Computed values

Mg2Ni3Si [R-3m]; r²SCAN; formation energy -0.44 eV per atom
LuTa3O9 [P21/m]; the Bethe-Salpeter equation for an X-ray absorption spectrum (on r2SCAN's bands) (remark: at one of O's 6 sites); cross-section at the first peak of the O K edge by the Bethe-Salpeter equation 1.93 Mb
Ca5Al5Sn [P-6m2]; r²SCAN; volume 25.2 Å³ per atom
La5AlSi2O13 [Pm], (110) face; r²SCAN; surface energy 1.15 J/m²